DFT results

crystal & symmetry & method & remark & G$_{VRH}$ [GPa] & isotropic Young's modulus in the Voigt–Reuss–Hill (VRH) scheme [GPa] & Poisson's ratio (Voigt–Reuss–Hill average) & polycrystalline P-wave velocity [km s⁻¹] & transverse elastic wave velocity in the polycrystal [km s⁻¹] & Debye characteristic temperature from elastic data [K] \\
\hline
ordered Ba$_{0.5}$Sr$_{0.5}$Zn$_{2}$ & Imm2 & PET-OMat-S (machine-learned potential) & doubtful: it relaxed to a cell whose proportions differ from the given one's by over 8% & 7.49 & 20.45 & 0.365 & 2.609 & 1.204 & 136.2 \\